[r2SCAN] melt-quenched amorphous InGaZnO4 (quench rate 270 K/ps), In atom (neighbours O at 2.07, 2.10, 2.15 and 2.29 Å; nearest metal Zn at 3.16 Å; 2.15 Å from the defect) with the most spin in its sphere at an O vacancy (charge +1; the missing O was bonded to 2 In and 1 Zn; nearest metals Zn at 1.9 Å, In at 2.2 Å, In at 2.5 Å, Zn at 2.8 Å and Zn at 3.1 Å) (remark: not checked against measurements; a learned potential made the glass; this method's Ga and In couplings were 30 to 70% too small in two measured radicals; the isotropic part lacks core polarization; this form is never the stable one in HSE06): A_iso(¹¹⁵In) = 2971 MHz, principal hyperfine parameter Aii of ¹¹⁵In (smallest in magnitude) = 2900 MHz, second-strongest principal hyperfine coupling to the indium-115 nucleus = 2902 MHz, principal value of A(¹¹⁵In) with the largest magnitude = 3109 MHz
[r²SCAN+rVV10] (2,4-dimethylpentadienyl)(ethylcyclopentadienyl)ruthenium adsorbed on amorphous SiO2 with 2.1 OSiMe3 and 2.1 OH per nm², adsorbed without dissociation, 0.69/nm² (remark: distant slab atoms move, so it may depend on the cell's size; one small patch, and a learned potential made the glass; the surface is metastable, as it has a lower form): net charge of the adsorbed species by Bader partitioning = 0.04 e, adsorption-induced vacuum level shift = -0.57 eV